Calculated properties

crystal & symmetry & case & method & result \\
\hline
alpha-alumina & R$\bar{3}$c, No. 167 & chlorine dopant on an oxygen site paired with a hafnium dopant on an aluminum site (ClO–HfAl), charge +1, spin 1/2, about C1 symmetry, nucleus: Al with 6 O at 1.81 to 1.99 Å, 3.19 Å from the atom with the most spin & PBEsol on HSE06 geometries & ²⁷Al quadrupolar coupling constant -3.68 MHz; atomic spin population (Voronoi partitioning) 0.007 electrons \\
wurtzite AlN & P63mc & S on N's site, charge 0, spin 1/2, about Cs symmetry, nucleus: Al with 4 N at 1.88 to 1.91 Å, 3.26 Å from the atom with the most spin & HSE06 & ²⁷Al quadrupolar coupling constant -2.53 MHz; η 0.43; atomic spin population (Voronoi partitioning) 0.012 electrons; integrated s spin density inside the atomic PAW sphere 0.005 electrons; net p-electron spin within the atom's projector augmented-wave sphere 0.003 electrons \\